First-principles data

When CuGeF₅ [Immm, #71] is calculated with r2SCAN meta-GGA, the mean Bader charge (Cu) is 0.93 e, the mean Bader charge (Ge) is 2.77 e and the mean Bader charge (F) is -0.74 e.
We ran r2SCAN meta-GGA on PdHfF₆ [R3̄, #148] and found that its mean Bader charge (Pd) is 1.42 e, its mean Bader charge (Hf) is 2.93 e and its mean Bader charge (F) is -0.72 e.